DFT results

- rhombohedral ScZrNbAl<sub>3</sub> in No. 160: r²SCAN enthalpy of formation -0.45 eV/atom